According to SOGGA, orthorhombic barium copper silver oxide (Ba₄CuAgO₈) (Cmmm) (remark: doubtful: it includes the strain energy of another functional's geometry) has an E_form of -1.74 eV per atom.

According to r2SCAN, tetragonal Ni₅CuGa₄ intermetallic (P4/mmm) (-0.8% biaxial strain in the (001) plane) has a (001) out-of-plane strain of 1.338 %.

According to SCAN+rVV10, monoclinic Fe₃In₄ intermetallic (C2/m) (at 16 GPa) has a total magnetic moment per atom of 0.00 Bohr magnetons per atom.

At the HSE06 level, tetragonal zirconium titanium palladium silicide (ZrTiPd₂Si₂) (P-4m2) shows a V/N of 17.5 Å^3/atom.

At the LDA level, beta-Cu₂As₂O₇ (+1.6% uniaxial strain along [001]) (remark: doubtful: the run may have ended in a false, metastable or unconverged electronic or spin state) shows a total magnetic moment per atom of 0.00 Bohr magnetons per atom.

According to MACE-MPA-0 (machine-learned potential), tetragonal hafnium niobium carbide (HfNbC₂) (P4/mmm) (remark: without LO-TO splitting) has a highest Γ-point phonon frequency of 589 cm⁻¹.

According to MACE-MPA-0 (machine-learned potential), Nb4Ta3Mo2 (P-3m1) has a bulk modulus B0 of 205 GPa.

At the r2SCAN level, tetragonal tantalum silver antimonide (TaAg₆Sb) (P4/mmm) shows a c33 of 111.3 GPa, a c44 of 42.91 GPa, a ν (Hill average) of 0.401, a longitudinal sound velocity vl (polycrystalline) of 3.570 km/s, a polycrystalline transverse sound velocity of 1.454 km/s and an elastic Debye temperature θD of 185.7 K.